{"formula": "ordered ZrS0.2Se1.8", "sg": "No. 156", "case": "-3% biaxial strain parallel to (0001)", "xc": "PET-OMat-S+D3(BJ) (machine-learned potential)", "E_strained − E_unstrained [meV per atom]": 17.99, "mean biaxial stress (tension positive) [GPa]": -4.147}
{"formula": "VRh", "sg": "No. 65", "case": "uniaxial [010] strain of -2.25%", "xc": "MACE-MPA-0 (machine-learned potential)", "E_strained − E_unstrained [meV per atom]": 4.752, "uniaxial stress (+ tensile, − compressive) [GPa]": -4.976}
{"formula": "ZrIrGa5", "sg": "No. 123", "case": "(001) in-plane biaxial strain of +2%, no out-of-plane cell relaxation", "xc": "GGA-PBEsol", "remark": "doubtful", "E_strained − E_unstrained [meV per atom]": 10.25}
{"formula": "Ni2Pd4Ge3", "sg": "No. 38", "case": "+2% biaxial strain parallel to (001)", "xc": "MACE-MPA-0 (machine-learned potential)", "E_strained − E_unstrained [meV per atom]": 4.667, "mean biaxial stress (tension positive) [GPa]": 2.692}
{"formula": "V2CoIrSi2", "sg": "P-4m2", "case": "-2% uniaxial strain along [110]", "xc": "PET-MAD-S 1.6 (machine-learned potential)", "E_strained − E_unstrained [meV per atom]": 4.015, "uniaxial stress (+ tensile, − compressive) [GPa]": -4.640}
{"formula": "Fe2Ni", "sg": "P-3m1", "case": "-1% biaxial strain in the (11-20) plane", "xc": "EAM (force field)", "E_strained − E_unstrained [meV per atom]": 2.604, "mean biaxial stress (tension positive) [GPa]": -3.877}
{"formula": "Al2Te3", "sg": "No. 109", "case": "uniaxial strain ∥ [110]: +3.6%, transverse dimensions constant", "xc": "r²SCAN", "E_strained − E_unstrained [meV per atom]": 5.320, "uniaxial stress (+ tensile, − compressive) [GPa]": 1.324}
{"formula": "ZrRuMnAl", "sg": "No. 216", "case": "uniaxial [001] strain of -1.6%", "xc": "PET-OMat-S (machine-learned potential)", "E_strained − E_unstrained [meV per atom]": 1.910, "uniaxial stress (+ tensile, − compressive) [GPa]": -2.490}